Computed values

freestanding (001)-oriented HfO$_2$ thin film 6 cation layers thick, cut from the ferroelectric orthorhombic Pca2_1 phase, polar axis along c, uptake of 1 NH$_3$ per face per 26 Å² cell, face polarity as cut; r²SCAN+rVV10 (remark: not checked against measurements; the film left that phase as it relaxed, and what it became depends on the search); mean bond length in cation plane 1 from the P+ surface: 2.094 Å; mean bond length in cation plane 2 from the P+ surface: 2.108 Å; mean bond length in cation plane 3 from the P+ surface: 2.111 Å; mean bond length in cation plane 4 from the P+ surface: 2.111 Å; mean bond length in cation plane 5 from the P+ surface: 2.108 Å; mean bond length in cation plane 6 from the P+ surface: 2.094 Å
freestanding (101)-oriented Hf$_{0.5}$Zr$_{0.5}$O$_2$ thin film 12 cation layers thick, cut from the ferroelectric orthorhombic Pca2_1 phase, polar axis along c, alternating Hf and Zr planes, clean surfaces; r²SCAN+rVV10 (remark: not checked against measurements; it may have no barrier to the lower form; only metastable); mean bond length in cation plane 1 from the P+ surface: 2.064 Å; mean bond length in cation plane 2 from the P+ surface: 2.128 Å; mean bond length in cation plane 3 from the P+ surface: 2.136 Å; mean bond length in cation plane 4 from the P+ surface: 2.126 Å; mean bond length in cation plane 5 from the P+ surface: 2.130 Å; mean bond length in cation plane 6 from the P+ surface: 2.127 Å
a free-standing (011) film of 12 cation layers cut from antipolar orthorhombic (Pbca) ZrO2, indexed on a 10.1 × 5.3 × 5.1 Å cell, bare; r²SCAN+rVV10 (remark: not checked against measurements); mean cation–anion bond length in cation layer 1 (numbered from the surface, average of the two faces): 2.048 Å; mean cation–anion bond length in cation layer 2 (numbered from the surface, average of the two faces): 2.146 Å; mean cation–anion bond length in cation layer 3 (numbered from the surface, average of the two faces): 2.155 Å; mean cation–anion bond length in cation layer 4 (numbered from the surface, average of the two faces): 2.152 Å; mean cation–anion bond length in cation layer 5 (numbered from the surface, average of the two faces): 2.151 Å; mean cation–anion bond length in cation layer 6 (numbered from the surface, average of the two faces): 2.151 Å